Calculated properties

PBEsol run on Bi diffusion along the Σ5(210)[001] STGB in fcc Cu (remark: the same calculation in r2SCAN missed its lab check) finished: energy penalty for substitutional occupancy by Bi relative to its most stable state there = 0.54 eV, energy of the Bi–vacancy pair on the Cu lattice sites above the Bi ground-state configuration there = 0.00 eV, relative energy of the Bi interstitial or interstitialcy, referenced to the most stable Bi state there = 0.68 eV